First-principles data

[r2SCAN on HSE06 geometries] baddeleyite (ZrO₂), copper substitutional on zirconium, charge 0, spin 1/2, about C1 symmetry, nucleus: O with 3 Zr at 2.08 to 2.18 Å and 1 O at 2.38 Å, 2.38 Å from the atom with the most spin (remark: in a test radical the isotropic part was over 25% off the all-electron value): ¹⁷O isotropic hyperfine coupling constant = -41.4 MHz, ¹⁷O dipolar hyperfine coupling T (A∥ = a_iso + 2T) = -31.7 MHz
[r2SCAN on HSE06 geometries] monoclinic HfO₂, oxygen vacancy adjacent to a tin substitutional on hafnium, charge +1, spin 1/2, on the O site with 3 Hf at a mean 2.08 Å, about C1 symmetry, nucleus: O with 3 Hf at 2.14 to 2.21 Å and 1 Sn at 2.18 Å, 2.18 Å from the atom with the most spin (remark: this charge is never the stable one; in a test radical the isotropic part was over 25% off the all-electron value): ¹⁷O isotropic hyperfine coupling constant = -67.6 MHz, ¹⁷O dipolar hyperfine coupling T (A∥ = a_iso + 2T) = -13.8 MHz